Ga(C₂H₅O₇P₂)(OH)(H₂O)₂⁻ (aq), trigonal bipyramidal, singlet, ligand bound by 2 phosphoryl O, protonated at alcohol O and phosphoryl O; ligand, in any protonation state: 1-hydroxyethane-1,1-diphosphonate | B3LYP-D4/C-PCM with no outer waters | shortest bond length from Ga to the ligand's phosphoryl O 1.882 Å | longest bond length from Ga to the ligand's phosphoryl O 1.897 Å | bond distance between gallium and the hydroxyl oxygen 1.820 Å | length of the shortest Ga–OH₂ bond 2.091 Å | maximum Ga–O(water) bond length 2.106 Å